First-principles data

We ran HSE06 on r2SCAN geometries on ZnO (P63mc) with Ge on 6.25% of the Zn sites (2.6×10²¹ cm⁻³) (periodic array of neutral dopants, at the undoped r2SCAN lattice, no spin-orbit coupling) (remark: not checked against measurements) and found that its mean energy of the Ge p level in the conduction band (above the valence band edge) is 6.00 eV, its bottom of the Ge p level in the conduction band (above the valence band edge) is 5.83 eV, its top of the Ge p level in the conduction band (above the valence band edge) is 6.07 eV, its filling of the Ge p level in the conduction band is 0.0 % and its share on Ge of the Ge p level in the conduction band is 33 %.